Calculated properties

non-crystalline In–Ga–Zn oxide with [In]:[Ga]:[Zn] = 2:1:1, O atom (neighbours Ga at 1.88 Å (which has 4 O), Zn at 1.98 Å (4 O), Zn at 2.15 Å (5 O), In at 2.23 Å (6 O)), defect-free, quenched sample 8, 1 eV broadening, energy scale calibrated to ZnO's measured peak; LAK with a full core hole on r2SCAN geometries (remark: not checked against measurements; a learned potential made the glass); O K-edge XANES peak height (absolute cross section, peak 1 of 3) 1.18 Mb; oxygen K-edge photoabsorption cross section at peak 2 of 3 0.97 Mb; maximum cross-section of the 3rd of 3 peaks in the O K-edge absorption spectrum 0.51 Mb
Ta–O bond cleavage in TaO(OH)2-OTaO(OH)2 (a cluster model of Ta2O5) by HF in aqueous solution, 6 further explicit waters, etchant at 1 mol/L, a path on which the metal first binds the new group; ωB97M-V/SMD//B3LYP-D4 (remark: this method missed its lab check; includes the metal's uptake of water; the metal may hold too few waters; forms with a further bridge, which can be much lower, were left out); electronic energy ΔE of the prereaction complex referenced to the free reactants -193.4 kJ/mol; electronic energy of TS1 (Ta–F bond formation and 2 H transfers) relative to the separated reactants -153.3 kJ/mol; electronic energy change from the separated reactants to the first intermediate (metal bearing a new group other than water, bond still intact) -224.0 kJ/mol; electronic energy of TS2 (H transfer) relative to the separated reactants -175.8 kJ/mol; Eel(INT2) − Eel(separated reactants) with the bond intact and a new non-H2O ligand on the metal -207.7 kJ/mol; electronic energy change from the separated reactants to transition state 3 (Ta-O bond dissociation) -157.5 kJ/mol
atomic H adsorbed on Al-terminated RuAl(100) precovered with 14.9 Al per nm², 1.07 nm² cell; optB88-vdW//rev-vdW-DF2 (remark: the same calculation in rev-vdW-DF2 missed its lab check on clean surfaces; the layer is metastable); reaction energy of formation from gaseous H2 -0.17 eV; E_ads − E_ads(clean surface), positive if weaker 0.07 eV
breakdown of Hf(NH3)I already adsorbed on Hf/N-terminated HfN(100) into HfI* and NH3*; RPBE//rev-vdW-DF2 (remark: this method puts whole depositions too far uphill); reaction energy at infinite separation of the adsorbed species 0.27 eV
rhombohedral bismuth telluride, Gd substituting for Bi (Gd_Bi), with the pure elements as reservoirs; DFT-HSE06 (remark: the guest's 4f shell is frozen; not checked against measurements); formation energy ΔEf with the Fermi level at the center of the bandgap -3.42 eV; most stable charge state with the Fermi level at midgap 0.00 e; energy of formation for net charge 0 with the electron chemical potential at the VBM -3.42 eV
scission of the Hf–O linkage in Hf(OH)3–OZr(OH)3 (cluster representing doped or mixed HfO2) by HF in the presence of H3O⁺ in water, 3 further explicit waters, etchant at 1 mol/L, its parts already together, a path on which the metal first binds the new group; LC-ωPBE-D3(BJ)/SMD//B3LYP-D4 (remark: this method missed its lab check; includes the metal's uptake of water; the metal may hold too few waters; forms with a further bridge, which can be much lower, were left out); G(reactant complex) − G(separated reactants) at 25 °C -154.9 kJ/mol; relative Gibbs energy of TS2 (2 H transfers, 25 °C, separated reactants = 0) -144.8 kJ/mol; ΔG(TS3, Hf–O cleavage) vs. separated reactants at 25 °C -131.6 kJ/mol
reaction Al(C2H5)3* → Al(C2H5)2* + C2H5* on Al-terminated γ-TiAl(110) precovered with 3.7 N(CH3)2 per nm², 1.37 nm² cell; harmonic transition-state theory on rev-vdW-DF2 (remark: this method missed its lab check on clean surfaces' barriers; it may split as it lands; the barrier may be far too high, as the path may not begin at the reactant's lowest pose; the layer rearranges into a higher form than its reference, and a lower one may exist; getting through the layer probably has a higher barrier; may be too fast, as any rise to the separated fragments isn't counted); log10 of the forward rate coefficient in s⁻¹ at 200 °C 2.6; log10 of the forward rate coefficient in s⁻¹ at 300 °C 4.0; log10 of the forward rate coefficient in s⁻¹ at 400 °C 5.0
hydroxylated rutile SnO2(110) (OH_t 4.7 nm⁻², OH_br 4.7 nm⁻²), Cl atom (in Cl3Ti; bonded to Ti; accepting 2 H bonds from O) of the adsorbed product of the step O-H* + TiCl4 → O-TiCl3* + HCl, coverage 0.78 per nm²; HSE06 ΔSCF on r2SCAN+rVV10 geometries (remark: not checked against measurements; the product may have lower forms); ΔBE(Cl 2p3/2) vs. Cl bonded to Ti in TiCl4(g) -2.26 eV
the transition state for diffusion of F into the Ti(0001) surface, 1.9 F atoms/nm², between its most stable site on the surface and that up to 2.15 Å deep; rev-vdW-DF2 (remark: magnetic, but relaxed without spin); maximum host-atom displacement 0.54 Å; host-lattice distortion energy E_dist 0.92 eV
zirconium silicate (space group #141), Zr vacancy (V_Zr), net spin 1 μB at charge -3 and 0 μB at charge -4; DD-r2SCAN (remark: one charge is never the lowest (negative U); such values missed their lab check); emission bandwidth at 0 K for electron capture by a center of charge -3 0.70 eV
otherwise H-saturated Si(110), reaction SnCl4(g) → SnCl3* + Cl* (dissociative adsorption) at two top atoms that face each other across a trough (bare Si and bare Si), 1.25 nm² cell; HSE06-D3(BJ)//r2SCAN+rVV10 (remark: not checked against measurements); reaction energy ΔE, separated reactants → product -3.38 eV
Si(CH2CH2CF3)(CH3)2-OSiH3 (cluster model of a silylated oxide or low-k film) undergoing Si-O bond cleavage by HF in water, 3 further explicit waters, etchant at 1 mol/L, associative path; B3LYP-D4/C-PCM (remark: this method missed its lab check); G(top) − G(bottom) at 25 °C for the two points that set the ωB97M-V barrier 118.5 kJ/mol
amorphous In-Zn mixed oxide with a molar In-to-Zn ratio of 1:1, In atom (bonded to 5 O; 3.07 Å from the defect) at interstitial H (charge +1; as a hydroxyl; nearest metals Zn at 2.5 Å, Zn at 2.6 Å, Zn at 2.6 Å, In at 2.6 Å and In at 2.8 Å); DFT-r2SCAN (remark: such values missed their lab check, which had only other elements; a learned potential made the glass); nuclear quadrupole interaction constant C_Q(¹¹⁵In) 215 MHz; asymmetry parameter of the nuclear quadrupole interaction 0.35
the reaction Ni(CH3)Cl* + H* → NiCl* + CH4* on Ni(111); rev-vdW-DF2 (remark: the saddle is only one stage's, and another may be higher; DFT didn't follow the whole path); r(Ni···C) of the scissile bond in the transition structure 1.97 Å; C-H separation at the saddle point for the nascent bond 1.62 Å; ν‡ (magnitude of the imaginary frequency, fixed slab) 532 cm^-1; transition-state net Bader charge of the adsorbate -0.23 e; ZPE correction to the forward barrier 0.00 eV
Cl_ad on free-standing ML SnO; r2SCAN+rVV10 (remark: not checked against measurements); uncharged-defect formation energy (μ from Cl2 gas) -0.79 eV
fluorinated m-HfO2(-111) slab with F coverage of 18.3 nm⁻², recoil ejection of HfF5 from the surface, kick along the outward normal to the group HfF5 as a whole with ligands that it shared with its neighbours, which has 3 Hf-O and 7 F-Hf bonds to the surface and whose Hf lies 1.78 Å below the highest atom, 1.31 nm² cell at 0 K, one trajectory after a recoil of 11.4 eV; r2SCAN molecular dynamics (remark: may be off, as the trajectory didn't conserve energy well); increase in potential energy at t = 20.04 fs 2.22 eV; increase in potential energy at t = 44.04 fs 3.25 eV; increase in potential energy at t = 74.04 fs 6.21 eV; increase in potential energy at t = 109.49 fs 6.94 eV; increase in potential energy at t = 157.51 fs 7.84 eV; increase in potential energy at t = 214.01 fs 7.05 eV